{"formula": "Cd2HgO3(10-10) slab", "sg": "R-3m", "case": "film 3.9 angstroms in thickness", "xc": "r2SCAN", "mean distance to the nearest neighbour [Å]": 2.072, "distance between the film's outermost nuclei [Å]": 4.950, "shortest distance between two atoms [Å]": 1.939}